Simulation summary

Within r²SCAN, La2NiRh3Sn4 (P-4m2) is found to have an abs(CQ) for Ni of 4.46 MHz and a highest Ni NQR frequency of 2.23 MHz.
Within r²SCAN, trigonal Rb2RhAgH6 (#164) is found to have a calculated minimum vertical gap between the valence and conduction bands of 2.66 eV.
Within r²SCAN, orthorhombic La2AgSi3 (#69) is found to have a real permittivity ε′ at 633 nm of 6.2 and an imaginary dielectric function ε2(633 nm) of 19.
Within r²SCAN, Sc4Ge2C (I4/mmm) is found to have a plasma frequency ωp of 1.29 eV, an RMS Fermi velocity of 3.87 ×10⁵ m/s, a figure of merit ρ0λ of 126 ×10⁻¹⁶ Ω m², a minimum plasma frequency of 1.18 eV, a largest principal value of ωp of 1.47 eV and a ρ × λ (best axis) of 110 ×10⁻¹⁶ Ω m².
tetragonal Ti2Pd9Zn (#123) was studied in r²SCAN, where its reflectance at 450 nm equals 62 %, its reflectance at 550 nm equals 64 %, its reflectance at 633 nm equals 67 % and its reflectance at 650 nm equals 66 %.
tetragonal Ca2Pt4AuGa3 (#115) was studied in r²SCAN, where its Bader partial charge averaged over Ca sites equals 1.47 e, its Bader partial charge averaged over Pt sites equals -1.02 e, its Bader partial charge averaged over Au sites equals -0.48 e and its Bader partial charge averaged over Ga sites equals 0.55 e.
tetragonal SrMnCuAs2 (#119) was studied in r²SCAN, where its interband ε2 at 0.5 eV equals 17, its interband ε2 at 0.75 eV equals 17, its interband ε2 at 1 eV equals 9.6, its interband ε2 at 1.25 eV equals 6.9, its interband ε2 at 1.5 eV equals 6.7 and its interband ε2 at 2 eV equals 6.1.
FrS3 (P-1) was studied in r2SCAN+rVV10, where its Bader partial charge averaged over Fr sites equals 0.83 e and its Bader partial charge averaged over S sites equals -0.28 e.
monoclinic Hf3Pd4Sb4 (#6) was studied in r²SCAN, where its N(EF) with SOC equals 0.13 per eV per atom.
Within r²SCAN, monoclinic NaV2Br8 (#12) is found to have a TC of 75 K, a magnetic transition temperature from mean-field theory (MFT) of 112 K, a Curie–Weiss temperature of 112 K and a spin-wave bandwidth of 69 meV.
orthorhombic GdRu2Al10 (#63) was studied in r²SCAN, where its net magnetization equals 0.00 μB per atom.
monoclinic Cs2Ce2HfSe6 (#12) was studied in r2SCAN+rVV10 shifted to the HSE06 gap, where its n(589 nm, E ⊥ ab) equals 2.09, its refractive index n along [100] at λ = 589 nm equals 2.24 and its nb(589 nm) equals 2.24.
Within r²SCAN, monoclinic Ti4PTe5 (#12) is found to have a (ρλ)_max (worst transport axis) of 96.9 ×10⁻¹⁶ Ω m².
Within r2SCAN+rVV10, AuF2 (Cmce) is found to have an in-plane electron effective mass of 1.8 m_0, an n-type DOS effective mass of 4.3 m_0, an effective density of states at the conduction band edge at 300 K of 2.3e+20 per cm³, a gap to the next-higher conduction band in the same spin channel of 3.17 eV, an effective mass of holes of 1.4 m_0 and an in-plane mh* of 0.99 m_0.
Within r²SCAN, orthorhombic ruthenium diboride is found to have a (ρλ)_max (worst transport axis) of 26.4 ×10⁻¹⁶ Ω m².
Within r2SCAN+U, CuCrF5 (C2/m) is found to have a ⟨V_Bader⟩(Cu) of 10.3 Å3, a ⟨V_Bader⟩(Cr) of 7.4 Å3 and a ⟨V_Bader⟩(F) of 14.4 Å3.
Gold-197 Mössbauer spectra of MgAgAs-type TmAuSn was studied in r²SCAN, where its ΔEQ(Au) equals 0.00 mm/s.
rhombohedral Rb3Na3CaBr8 (#166) was studied in HSE06, where its calculated minimum vertical gap between the valence and conduction bands equals 5.50 eV, its calculated band gap including spin-orbit coupling equals 5.32 eV and its calculated direct gap Eg,dir with spin-orbit coupling included equals 5.32 eV.
hexagonal lithium astatide (LiAt) (#186) was studied in r2SCAN+rVV10, where its valence-band separation Ev1 − Ev2 equals 0.00 eV.
Within r²SCAN, rhombohedral CuZnSeS (#160) is found to have an electron occupation of the 3d subshell per copper atom of 9.5, an occupied Cu 3d band center relative to the Fermi level of -2.24 eV, an electron occupation of the 3d subshell per zinc atom of 10, an occupied Zn 3d band center relative to the Fermi level of -6.49 eV, an electron occupation of the 4p subshell per selenium atom of 5.1 and an occupied Se 4p band center relative to the Fermi level of -2.52 eV.
LiLuSe2 (R-3m) was studied in r²SCAN, where its closest Lu–Se contact distance equals 2.80 Å and its closest Li–Se contact distance equals 2.82 Å.
Within r²SCAN, rhombohedral Nd3ScO6 (#148) is found to have a mh* (ab plane) of 4.1 m_0 and a hole effective mass along c of 5.3 m_0.
Within r²SCAN, Sc2HfSe4 (Cmmm) is found to have a (ρλ)_max (worst transport axis) of 21.5 ×10⁻¹⁶ Ω m².
Within r²SCAN, tetragonal SrLa2Mg (#99) is found to have a partial DOS of Sr 4d states at EF per eV and Sr atom of 0.92, a partial DOS of La 5d states at EF per eV and La atom of 1.14 and a partial DOS of La 4f states at EF per eV and La atom of 0.097.